Simulation summary

Compound	Symmetry	Case	Theory	Remark	Result	observed
palladium selenide (Pd4Se)	P-42_1c	-	DFT (r2SCAN)	without LO-TO splitting	top optical phonon 218 cm⁻¹	-
CrB-type NbB	-	+3% shear deformation between [001] and [010]	PET-OMAD-S (machine-learned potential)	-	lowest optical phonon at the zone centre (negative if imaginary) 200.6 cm⁻¹	-
CsRbO2Cl	Cm	-	hybrid DFT (HSE06)	-	calculated band gap 0.0 eV	-
ordered ZnSn0.5Ge0.5P2	I-4	+1.2% shear deformation between [100] and [001]	DFT (LDA)	-	energy relative to the unstrained cell 0.585 meV/atom; shear stress 0.766 GPa	-
magnesium iridium antimonide (Mg2Ir3Sb)	P-3m1	-	hybrid DFT (HSE06)	-	elastic constant C33 354.4 GPa; elastic constant C44 80.48 GPa; Poisson's ratio (Hill average) 0.293; longitudinal speed of sound in a polycrystal 4.818 km/s; transverse speed of sound in a polycrystal 2.607 km/s; elastic Debye temperature 349.8 K	-
Na2PbGeTe2Se2	Fmm2	-	hybrid DFT (HSE06)	-	calculated band gap 1.5 eV	-
ordered Cd0.8Hg0.2Te	R3m	+1.5% shear deformation between [11-20] and [0001]	DFT (r2SCAN)	-	lowest optical phonon at the zone centre (negative if imaginary) 17.71 cm⁻¹	-
strontium gold fluoride (SrAuF5)	P-1	-	DFT-PBEsol	-	lowest optical phonon at the zone centre (negative if imaginary) 37.26 cm⁻¹; mean electronic relative permittivity 2.406; long-wavelength refractive index (mean over directions) 1.551	-
InGa3AlAs5	R3m	-	DFT (r2SCAN)	without LO-TO splitting	top optical phonon 371 cm⁻¹	-
intermetallic Sc5Co4Ni	P4/mmm	+2.4% [100] uniaxial strain	rMS-RPBEl	-	net moment 0.1 μB per atom	-
intermetallic RuAl	P4/mmm	-	DFT-PBEsol	-	bulk modulus 221 GPa	RuAl (Pm-3m): bulk modulus 208 GPa
InGaS2Te	Cc	-	DFT (LDA)	doubtful	hole mass (harmonic mean over directions) 1.772 m_e	-